Computed values

Y4Pd12P (space group Im-3m) by DFT-r2SCAN -> field gradient Vzz (Y) 0.15 ×10²¹ V/m², field gradient's asymmetry (Y) 0.00, field gradient Vzz (P) 0.00 ×10²¹ V/m²
Cu2(HF)2(HF2)F2 (space group C2/c) by DFT-r2SCAN -> hole mass (at 19° from the normal to the ab plane) 13 m_e